## Si(100)-(2×1), with one NH2 and one H on each dimer, and every NH2 on the same side of the row, reaction N-H* + AlMe2(OiPr) → N-AlMe(OiPr)* + CH4 (first ligand exchange), 1.18 nm² cell
transition-state theory on HSE06-D3(BJ)//r2SCAN+rVV10 results
remark: r2SCAN+rVV10 missed its lab check on barriers
decadic logarithm of the unimolecular rate constant (s⁻¹) for reaction of the adsorbed complex at 100 °C: -1.5
decadic logarithm of the unimolecular rate constant (s⁻¹) for reaction of the adsorbed complex at 200 °C: 1.5
decadic logarithm of the unimolecular rate constant (s⁻¹) for reaction of the adsorbed complex at 300 °C: 3.5
decadic logarithm of the unimolecular rate constant (s⁻¹) for reaction of the adsorbed complex at 400 °C: 4.9

## amorphous SiO2 surface bearing 4.1 OH groups per nm², reaction O-H* + (O)2GaEt* → (O)3Ga* + C2H6 (later ligand exchange; following O-H* + GaEt3 → O-GaEt2* + C2H6 and then O-H* + O-GaEt2* → (O)2GaEt* + C2H6; the grafted Ga is bonded to two O of the surface), 1.45 nm² cell
transition-state theory on HSE06-D3(BJ)//r2SCAN+rVV10 results
remark: r2SCAN+rVV10 missed its lab check on barriers; may be largely strain; one patch of a glass that a learned potential made
log10 of the rate constant in s⁻¹ at 100 °C: -12.1
log10 of the rate constant in s⁻¹ at 200 °C: -7.0
log10 of the rate constant in s⁻¹ at 300 °C: -3.6
log10 of the rate constant in s⁻¹ at 400 °C: -1.2